Computed values

sodium copper nickel fluoride (Na$_{2}$CuNiF$_{6}$) in P2$_{1}$/c by r2SCAN+U → largest spin magnetic moment in an atom-centered sphere 1.73 μ_B, average spin splitting within 1 eV below the valence band maximum 0.008 eV, mean spin splitting ⟨ΔE$_{s}$⟩ of the empty bands (lowest 1 eV) 0.002 eV, energy of the lowest competing magnetic order relative to the lowest altermagnetic order 0.6 meV per magnetic atom
C$_{10}$H$_{20}$Cl$_{2}$CuN$_{4}$O$_{10}$ in P$\bar{1}$ by r2SCAN+rVV10 → magnetization 0.027 T
Sm$_{3}$WO$_{6}$(BO$_{3}$) in P6$_{3}$ by r2SCAN shifted to the HSE06 gap (remark: 4f levels left out) → direct absorption onset at α = 1 μm⁻¹ 5.09 eV, calculated energy difference ΔE (absorption onset minus band gap) 0.20 eV, direct absorption onset at α = 10 μm⁻¹ 5.44 eV, α at 589 nm (direct transitions only) 0.00 per μm, η$_{max}$ of an ideal 0.5 μm thick solar cell (direct transitions only) 0.0 %
rubidium strontium lead fluoride (Rb$_{3}$SrPb$_{2}$F$_{9}$) in P$\bar{3}$m1 by DFT-r2SCAN → cell volume per atom 21.9 Å³ per atom